Formula  Symmetry  System  experimental value  Functional  Remark  Surface formation energy [J/m²]
monoclinic MnRhP4  P2/m  (110)-oriented surface, 9.7 Å film  -  MACE-MPA-0 (machine-learned potential)  -  1.04
cotunnite (PbCl2)  Pnma  (010) surface, 4.5 Å film  -  PET-OMAD-S (machine-learned potential)  -  0.08
CoAgAl  P3m1  (11-20) surface, 4.2 Å film  -  EAM (force field)  -  1.38
trigonal TiNi2Al3  P-3m1  (10-10)-oriented surface, 9.7 Å film  -  PET-OMat-S (machine-learned potential)  -  1.34
hexagonal molybdenum mononitride  P63/mmc  (11-20)-oriented surface, 7.1 Å film  -  MACE-MPA-0 (machine-learned potential)  -  2.03
L12-ordered Au3Cu  -  (111)-oriented surface, 4.6 Å film  -  CHGNet 0.3.0 (machine-learned potential)  -  0.40
tetragonal hafnia  P42/nmc  (100)-oriented surface, 5.4 Å film  -  revPBE  -  1.64
hexagonal NbSiC2  P63mc  (11-20)-oriented surface, 6.4 Å film  -  PBE  doubtful: it includes the strain energy of another functional's geometry  1.53
δ-tungsten mononitride  -  (11-20)-oriented surface, 8.5 Å film  -  r²SCAN  doubtful: it includes the strain energy of another functional's geometry  1.88
delta-Al3Ni2  -  (0001)-oriented surface, 9.8 Å film  -  PBE+D2  doubtful: it includes the strain energy of another functional's geometry  2.09
orthorhombic HfWO4  Cmmm  (010)-oriented surface, 10.4 Å film  -  LDA  doubtful: it includes the strain energy of another functional's geometry  1.29
trigonal GeSiCSn  P3m1  (11-20)-oriented surface, 5.6 Å film  -  PET-OMAD-S (machine-learned potential)  -  1.07
tellurium-I  -  (0001)-oriented surface, 9.9 Å film  -  PBE+D3(BJ)  doubtful: it includes the strain energy of another functional's geometry  0.59
wolframite-type scandium tantalate  -  (010)-oriented surface, 17.0 Å film  -  WC  doubtful: it includes the strain energy of another functional's geometry  1.01
rhombohedral Zn2SeTe  R3m  (11-20)-oriented surface, 6.3 Å film  -  PET-MAD-S 1.6+D3(BJ) (machine-learned potential)  -  0.52
rock-salt PbSe  Fm-3m  (001) surface, 9.1 Å film  -  PBEsol  -  0.29
monoclinic Ta3Ge4Si2  C2  (001)-oriented surface, 6.7 Å film  -  optB86b-vdW  doubtful: it includes the strain energy of another functional's geometry  2.33
TiTaRu2  P4/mmm  (110) surface, 4.4 Å film  -  LDA  doubtful: it includes the strain energy of another functional's geometry  2.71
cubic tin(II) fluoride  Fm-3m  (111)-oriented surface, 13.4 Å film  -  SevenNet-l3i5 (machine-learned potential)  -  -0.03
monoclinic niobium dioxide  C2/m  (100)-oriented surface, 6.2 Å film  -  CHGNet 0.3.0 (machine-learned potential)  -  0.93
monoclinic Pb4SSe2Te  C2/m  (100)-oriented surface, 21.3 Å film  -  MACE-MPA-0 (machine-learned potential)  -  0.31
monoclinic AuCuAl2  P21/m  (100)-oriented surface, 12.4 Å film  -  PBEsol  -  1.33
SnGeN2  Ima2  (010) surface, 7.7 Å film  -  MACE-MPA-0 (machine-learned potential)  -  0.72
β-silicon nitride  -  (0001)-oriented surface, 5.8 Å film  Si3N4 (phase not stated): mean surface energy 1.8 J/m² (powder, clean, not oxidised)  PBE  doubtful: it includes the strain energy of another functional's geometry  2.59
tetragonal aluminium tantalate  I41md  (110)-oriented surface, 6.9 Å film  -  r²SCAN  -  1.36
cinnabar-type mercuric selenide  -  (10-10)-oriented surface, 13.5 Å film  -  PBEsol  -  0.34
rhombohedral GST124  R-3m  (10-11)-oriented surface, 11.0 Å film  -  PBEsol  -  0.34
orthorhombic TaNbN2  Imm2  (100)-oriented surface, 5.9 Å film  -  PBE  doubtful: it includes the strain energy of another functional's geometry  3.12
monoclinic SnGeSiN4  P21/m  (010)-oriented surface, 4.7 Å film  -  PET-OMat-S (machine-learned potential)  -  1.86
tetragonal Sr-122  I4/mmm  (101)-oriented surface, 11.3 Å film  -  r²SCAN  doubtful: it includes the strain energy of another functional's geometry  1.37
monoclinic InScO3  C2/m  (100)-oriented surface, 23.0 Å film  -  MACE-MPA-0 (machine-learned potential)  -  0.88
Cs2NaFeF6  Fm-3m  (110) surface, 12.3 Å film  -  MACE-MPA-0+D3(BJ) (machine-learned potential)  -  0.56